G0W0@r²SCAN predicts that Cs2HfF6 (space group P-3m1) has a theoretical excess of the least direct gap over the band gap by G0W0, before the exciton of 0.00 eV.

G0W0@r²SCAN predicts that Y(BH4)Br2 (space group I222) has a theoretical excess of the least direct gap over the band gap by G0W0, before the exciton of 0.22 eV.

G0W0@r²SCAN predicts that K2ZrGe2O7 (space group C2/c) has a theoretical excess of the least direct gap over the band gap by G0W0, before the exciton of 0.03 eV.

G0W0@r²SCAN gives Li3TaSe4 (space group P-43m) a theoretical excess of the least direct gap over the band gap by G0W0, before the exciton of 0.32 eV.

G0W0@r²SCAN predicts that CsCaCl3 (space group R-3c) has a theoretical excess of the least direct gap over the band gap by G0W0, before the exciton of 0.00 eV.

G0W0@r²SCAN predicts that elpasolite Cs2NaInCl6 has a theoretical excess of the least direct gap over the band gap by G0W0, before the exciton of 0.00 eV.

G0W0@r²SCAN predicts that CsScS2 (space group I-42d) has a theoretical excess of the least direct gap over the band gap by G0W0, before the exciton of 0.00 eV.

G0W0@r²SCAN gives Ca3P3N7 (space group P2/c) a theoretical excess of the least direct gap over the band gap by G0W0, before the exciton of 0.12 eV.

G0W0@r²SCAN gives SiPN3 (space group P21) a theoretical excess of the least direct gap over the band gap by G0W0, before the exciton of 0.11 eV.

G0W0@r²SCAN gives LuGaN2 (space group P3m1) a theoretical excess of the least direct gap over the band gap by G0W0, before the exciton of 0.00 eV.

G0W0@r²SCAN gives antifluorite Rb2S (space group Fm-3m) a theoretical excess of the least direct gap over the band gap by G0W0, before the exciton of 0.38 eV.

G0W0@r²SCAN gives KCdBr3 (space group R-3) a theoretical excess of the least direct gap over the band gap by G0W0, before the exciton of 0.06 eV.

G0W0@r²SCAN predicts that Rb2Ti2O5 (space group R32) has a theoretical excess of the least direct gap over the band gap by G0W0, before the exciton of 0.04 eV.

G0W0@r²SCAN gives phoenicochroite (Pb2CrO5) a theoretical excess of the least direct gap over the band gap by G0W0, before the exciton of 0.23 eV.

G0W0@r²SCAN predicts that rutile SnO2 (space group P42/mnm) has a theoretical excess of the least direct gap over the band gap by G0W0, before the exciton of 0.00 eV.

G0W0@r²SCAN gives Rb5NaSe3 (space group Amm2) a theoretical excess of the least direct gap over the band gap by G0W0, before the exciton of 0.00 eV.